According to HSE, LaYTa₂O₈ (space group No. 3) (superlattice with a 1 + 1 repeat) has a calculated energy band gap of 5.6 eV.
When TaSeS (phase not stated) is measured, the band gap is 0 eV (a metal, no gap). At the rev-vdW-DF2 level, TaSeS (space group No. 160) (superlattice with a 1 + 1 repeat) shows a calculated energy band gap of 0.0 eV.